Computed values

We ran HSE06 on the (Te(As)–Ga(As)) defect complex in cubic gallium arsenide (charge 0, spin 1/2, about Cs symmetry, nucleus: As with 4 Ga at 2.43 to 2.49 Å, 3.96 Å from the atom with the most spin, mean of 2 alike) (remark: the isotropic part lacks core polarization; in a test radical the isotropic part was over 25% off the all-electron value) and found that its principal ⁷⁵As hyperfine value (smallest in size) is 21.3 MHz, its principal ⁷⁵As hyperfine value (middle in size) is 21.8 MHz and its principal ⁷⁵As hyperfine value (largest in size) is 50.7 MHz.